Within r2SCAN meta-GGA, CuLaSi (P6_3/mmc, hexagonal) (-3% uniaxial strain along [11-20]) is found to have a mean transverse normal strain of 0.961 %.
Within r2SCAN meta-GGA, chalcopyrite cadmium tin diarsenide (+3% uniaxial strain along [110]) is found to have a mean transverse normal strain of -0.899 %.
Within r2SCAN meta-GGA, trigermanium tetranitride (P31c, trigonal) (-2.4% uniaxial strain along [11-20]) is found to have a mean transverse normal strain of 0.643 %.
Within r2SCAN meta-GGA, BaLaAu2Sn2 (P-3m1) (+1% uniaxial strain along [0001]) is found to have a mean transverse normal strain of -0.236 %.